crystal  symmetry  system  theory  remark  r2SCAN final-state (FS) energy of CH4 split into neighbouring adsorbates [eV]
SmNi4Sn2  I4/mcm  (100) surface  r2SCAN  on (100), C next to Sm, H to Ni  -0.65